First-principles data

At the r²SCAN level, TiCuSi2 (P4/nmm, No. 129) shows a D(E) averaged from about 0.2 eV below to about 0.2 eV above E_F of 0.468 states/eV per atom. According to GGA-PBEsol, ordered Mg0.25Hg0.25Zn0.5Te (R3m, No. 160) has a min. optical phonon freq. at Γ (imag. as negative) of 22.12 1/cm and a basal-plane (⊥ c) lattice thermal conductivity at T = 300 K of 2.516 W/mK. At the HSE level, Mg3Sc3Pt2 (P-62m, No. 189) shows a min. optical phonon freq. at Γ (imag. as negative) of 84.86 1/cm. At the GGA-PBEsol level, Hg3ZnTe4 (Pm) shows a cell volume per atom of 32.8 Å3/atom. At the GGA-PBEsol level, MnCo2Sn (Fm-3m) shows a D(E) averaged from about 0.2 eV below to about 0.2 eV above E_F of 0.330 states/eV per atom, a mean carrier speed at the Fermi energy of 5.301 10⁵ m/s, a DOS spin polarization near E_F of 81.94 % and a maximum local spin moment of 3.146 Bohr magnetons. In experiments on it, the ordered moment is 3.6 μB (L2_1, for Mn). At the vdW-DF-cx level, BaCdAu2Ag (F222, No. 22) shows a theoretical band-gap energy of 0.00 eV. At the r²SCAN level, Nb3VAu4Al4 (C2/m, No. 12) shows a mean Nb–neighbor distance (14 nearest neighbors) of 2.944 Å and a mean V–neighbor distance (14 nearest neighbors) of 2.920 Å. According to HSE, Ti3Zn2Cd (Cmmm) (on the lattice of Ti3Zn2Ga) has a theoretical band-gap energy of 0.00 eV.